Calculated properties

When Ba2BN2Cl (No. 214) is calculated with r²SCAN, the formation energy relative to the convex hull is 10 meV per atom, the atomization energy per atom is 5.20 eV atom⁻¹ and the ρ is 4.34 g/cm^3. In the lab, Ba2BN2Cl (cubic) shows a density of 4.44 g/cm³ (173 K, calculated from X-ray cell).
We ran r²SCAN on KSnVO5 (No. 15) and found that its electron density-of-states effective mass is 1.2 m0, its Nc at 300 K is 3.2e+19 cm⁻³, its energy separation to the next conduction band is 0.89 eV, its hole eff. mass is 6.0 m0, its effective hole mass for density of states calculations is 10 m0 and its valence band effective density of states Nv at 300 K is 8.4e+20 cm⁻³.
When BaCaBi4O8 (R3m) is calculated with r2SCAN shifted to the HSE06 gap, the calculated excess of the optical onset over the energy gap is 0.52 eV, the threshold energy for direct absorption of 10 per micrometer is 3.48 eV, the coefficient of direct absorption for 589 nm light is 0.00 per μm and the ideal solar conversion efficiency of a 0.5 micron thick PV cell without phonon-assisted absorption is 7.6 %.
We ran r²SCAN on VCrC2 (R-3m) and found that its ε′(633 nm) is 9.0 and its ε2 at 633 nm is 28.